Computed values

We ran r²SCAN on Hf4Fe7Ge6 (Im-3m) and found that its electrons per atom (filled shells, Hf 5d) is 3.2, its band centre from the Fermi level (filled shells, Hf 5d) is -2.64 eV, its electrons per atom (filled shells, Fe 3d) is 6.8, its band centre from the Fermi level (filled shells, Fe 3d) is -2.13 eV, its electrons per atom (filled shells, Ge 4s) is 1.4 and its band centre from the Fermi level (filled shells, Ge 4s) is -9.33 eV.
When Hf2ZrB6 (P6/mmm) is calculated with r²SCAN, the electrons per atom (filled shells, Hf 5d) is 3.0, the band centre from the Fermi level (filled shells, Hf 5d) is -4.32 eV, the electrons per atom (filled shells, Zr 4d) is 3.0, the band centre from the Fermi level (filled shells, Zr 4d) is -3.80 eV, the electrons per atom (filled shells, B 2p) is 2.5 and the band centre from the Fermi level (filled shells, B 2p) is -5.21 eV.
We ran r2SCAN+rVV10 on C18H20Au2N8 (P-1) and found that its electrons per atom (filled shells, H 1s) is 0.6 and its band centre from the valence band top (filled shells, H 1s) is -5.43 eV.
We ran r²SCAN on Sc2PtIn8 (P4/mmm) and found that its electrons per atom (filled shells, Sc 3d) is 2.0, its band centre from the Fermi level (filled shells, Sc 3d) is -1.87 eV, its electrons per atom (filled shells, Pt 5d) is 9.0, its band centre from the Fermi level (filled shells, Pt 5d) is -4.03 eV, its electrons per atom (filled shells, In 5s) is 1.1 and its band centre from the Fermi level (filled shells, In 5s) is -5.94 eV.
When LaNiPdSnAs (P4/nmm) is calculated with r²SCAN, the electrons per atom (filled shells, La 5d) is 2.2, the band centre from the Fermi level (filled shells, La 5d) is -2.64 eV, the electrons per atom (filled shells, La 4f) is 0.2, the band centre from the Fermi level (filled shells, La 4f) is -1.89 eV, the electrons per atom (filled shells, Ni 3d) is 8.9 and the band centre from the Fermi level (filled shells, Ni 3d) is -2.06 eV.
We ran r²SCAN on CdReF6 (R-3) and found that its electrons per atom (filled shells, Cd 4d) is 9.9, its band centre from the valence band top (filled shells, Cd 4d) is -7.64 eV, its electrons per atom (filled shells, Re 5d) is 4.3, its band centre from the valence band top (filled shells, Re 5d) is -3.35 eV, its electrons per atom (filled shells, F 2p) is 5.6 and its band centre from the valence band top (filled shells, F 2p) is -5.17 eV.
When AgMoAsO6 (P-31c) is calculated with r²SCAN, the electrons per atom (filled shells, Ag 4d) is 9.8, the band centre from the valence band top (filled shells, Ag 4d) is -1.39 eV, the electrons per atom (filled shells, Mo 4d) is 3.3, the band centre from the valence band top (filled shells, Mo 4d) is -5.47 eV, the electrons per atom (filled shells, As 4s) is 0.6 and the band centre from the valence band top (filled shells, As 4s) is -10.44 eV.
We ran r2SCAN+rVV10 on C10H8Br2CuN2 (C2/c) and found that its electrons per atom (filled shells, C 2p) is 2.6, its band centre from the valence band top (filled shells, C 2p) is -5.39 eV, its electrons per atom (filled shells, Br 4p) is 5.6 and its band centre from the valence band top (filled shells, Br 4p) is -1.51 eV.
When Sr6Ge2ON (P21/c) is calculated with r2SCAN+rVV10, the electrons per atom (filled shells, Ge 4s) is 1.7, the band centre from the Fermi level (filled shells, Ge 4s) is -6.91 eV, the electrons per atom (filled shells, Ge 4p) is 4.2, the band centre from the Fermi level (filled shells, Ge 4p) is -0.58 eV, the electrons per atom (filled shells, O 2p) is 5.4 and the band centre from the Fermi level (filled shells, O 2p) is -3.32 eV.
When Ag2CuSbSe4 (I-42m) is calculated with r2SCAN+rVV10, the electrons per atom (filled shells, Sb 5p) is 2.6, the electrons per atom (filled shells, Se 4p) is 4.7 and the band centre from the Fermi level (filled shells, Se 4p) is -3.42 eV.
We ran r²SCAN on Y4C2As (Cmcm) and found that its electrons per atom (filled shells, Y 4d) is 1.9, its electrons per atom (filled shells, C 2p) is 3.4, its band centre from the Fermi level (filled shells, C 2p) is -1.64 eV, its electrons per atom (filled shells, As 4s) is 1.5, its band centre from the Fermi level (filled shells, As 4s) is -10.98 eV and its electrons per atom (filled shells, As 4p) is 4.0.
When Cu4MnCl6F (F-43m) is calculated with r2SCAN+U, the electrons per atom (filled shells, F 2p) is 5.7 and the band centre from the Fermi level (filled shells, F 2p) is -6.00 eV.
We ran r²SCAN on Ba2Sr2Mg3 (R-3m) and found that its electrons per atom (filled shells, Ba 5p) is 6.0 and its band centre from the Fermi level (filled shells, Ba 5p) is -14.32 eV.
When LaNi12B6 (Cmc21) is calculated with r²SCAN, the electrons per atom (filled shells, La 5d) is 2.1, the band centre from the Fermi level (filled shells, La 5d) is -3.16 eV, the electrons per atom (filled shells, La 4f) is 0.2, the band centre from the Fermi level (filled shells, La 4f) is -2.18 eV, the electrons per atom (filled shells, Ni 3d) is 8.8 and the band centre from the Fermi level (filled shells, Ni 3d) is -2.40 eV.
When C8H10Cd2N4O10S (P-1) is calculated with r2SCAN+rVV10, the electrons per atom (filled shells, N 2p) is 3.7, the band centre from the valence band top (filled shells, N 2p) is -4.82 eV, the electrons per atom (filled shells, H 1s) is 0.5, the band centre from the valence band top (filled shells, H 1s) is -7.03 eV, the electrons per atom (filled shells, S 3p) is 1.2 and the band centre from the valence band top (filled shells, S 3p) is -6.19 eV.
When Cs2LiPbBr5 (Cmc21) is calculated with r2SCAN+rVV10, the electrons per atom (filled shells, Cs 5p) is 6.0, the band centre from the valence band top (filled shells, Cs 5p) is -6.56 eV, the electrons per atom (filled shells, Pb 6s) is 2.0, the band centre from the valence band top (filled shells, Pb 6s) is -6.26 eV, the electrons per atom (filled shells, Pb 6p) is 1.4 and the electrons per atom (filled shells, Br 4p) is 5.6.
When La2Pd3AuP4 (P-4m2) is calculated with r²SCAN, the electrons per atom (filled shells, Au 5d) is 9.5, the band centre from the Fermi level (filled shells, Au 5d) is -5.40 eV, the electrons per atom (filled shells, P 3p) is 3.6 and the band centre from the Fermi level (filled shells, P 3p) is -4.13 eV.
When MnCoGa2 (P4/mmm) is calculated with r²SCAN, the electrons per atom (filled shells, Mn 3d) is 5.8, the band centre from the Fermi level (filled shells, Mn 3d) is -2.46 eV, the electrons per atom (filled shells, Co 3d) is 8.0, the band centre from the Fermi level (filled shells, Co 3d) is -1.66 eV, the electrons per atom (filled shells, Ga 4s) is 1.1 and the band centre from the Fermi level (filled shells, Ga 4s) is -7.49 eV.
When Mn2MoAl (Fm-3m) is calculated with r²SCAN, the electrons per atom (filled shells, Mn 3d) is 5.7, the band centre from the Fermi level (filled shells, Mn 3d) is -2.90 eV, the electrons per atom (filled shells, Mo 4d) is 5.4, the band centre from the Fermi level (filled shells, Mo 4d) is -2.79 eV, the electrons per atom (filled shells, Al 3p) is 2.7 and the band centre from the Fermi level (filled shells, Al 3p) is -3.34 eV.
When YRuF6 (C2/m) is calculated with r²SCAN, the electrons per atom (filled shells, Y 4d) is 0.9, the band centre from the valence band top (filled shells, Y 4d) is -5.93 eV, the electrons per atom (filled shells, Ru 4d) is 6.0, the band centre from the valence band top (filled shells, Ru 4d) is -2.25 eV, the electrons per atom (filled shells, F 2p) is 5.6 and the band centre from the valence band top (filled shells, F 2p) is -5.41 eV.
We ran r²SCAN on TlIrF6 (R-3) and found that its electrons per atom (filled shells, Tl 6s) is 1.9, its band centre from the valence band top (filled shells, Tl 6s) is -2.32 eV, its electrons per atom (filled shells, Tl 6p) is 0.3, its band centre from the valence band top (filled shells, Tl 6p) is -4.50 eV, its electrons per atom (filled shells, Ir 5d) is 6.1 and its band centre from the valence band top (filled shells, Ir 5d) is -4.79 eV.
We ran r²SCAN on Ti2Cu (I4/mmm) and found that its electrons per atom (filled shells, Ti 3d) is 3.0, its band centre from the Fermi level (filled shells, Ti 3d) is -1.46 eV, its electrons per atom (filled shells, Cu 3d) is 9.7 and its band centre from the Fermi level (filled shells, Cu 3d) is -3.55 eV.
We ran r2SCAN+rVV10 on C6H8Cl2N2O2Zn (Pc) and found that its electrons per atom (filled shells, N 2p) is 3.0, its band centre from the valence band top (filled shells, N 2p) is -5.63 eV, its electrons per atom (filled shells, H 1s) is 0.6, its band centre from the valence band top (filled shells, H 1s) is -5.46 eV, its electrons per atom (filled shells, Zn 3d) is 10 and its band centre from the valence band top (filled shells, Zn 3d) is -4.43 eV.
We ran r2SCAN+rVV10 on Y6AlTe2 (P-62m) and found that its electrons per atom (filled shells, Y 4d) is 2.2, its band centre from the Fermi level (filled shells, Y 4d) is -1.59 eV, its electrons per atom (filled shells, Al 3p) is 2.5, its band centre from the Fermi level (filled shells, Al 3p) is -1.59 eV, its electrons per atom (filled shells, Te 5s) is 1.6 and its band centre from the Fermi level (filled shells, Te 5s) is -12.71 eV.